Simulation summary

amorphous SiO2 with 4.1 OH per nm², C atom (in C4H10Al; bonded to 3 H and C; one of 2 alike) of reacted AlEt3 (split into C4H10Al (on O) and C2H5 (on Si)), coverage 0.69 per nm² by PBEsol ΔSCF on r2SCAN+rVV10 geometries (remark: its lab check passed, but had no case like this; one small patch, and a learned potential made the glass; the surface is metastable, as it has a lower form; other products may be lower) => core-level C 1s binding energy (from the vacuum level of the adsorbate-free surface, calibrated to one measured line) 289.89 eV